Computed values

When Sr substituting for Hf at the 180° domain wall on (010) in ferroelectric orthorhombic (Pca2_1) Hf0.5Zr0.5O2 (cations ordered in alternating (001) layers, Pbca-type wall reversing the tetragonal pattern but keeping polar-layer registry, q = -2 defect on the (0, 0, 0) site of the paraelectric parent cell, one per 53 Å² of wall) is calculated with r²SCAN+rVV10, the shortest Sr bond length at the most stable site at the domain wall is 2.28 Å, the Bader charge of Sr at its most stable site at the domain wall is 1.58 e, the shortest bond length of Sr in the energetically favored domain is 2.27 Å and the net atomic charge of Sr from Bader analysis, preferred domain is 1.58 e.